First-principles data

We ran r2SCAN on a regular Si atom (as a self-trapping site) near the interface of SiO2 on Si3N4 (5.4 Å into the amorphous Si3N4 from interface 1, at a site bonded to 4 N, Fermi level at the VBM of amorphous Si3N4) (remark: one site in one model; the carrier is trapped on other atoms nearby; not converged with the cell's size; not checked against measurements) and found that its energy to form charge state -2 from the neutral as-built site is 5.99 eV.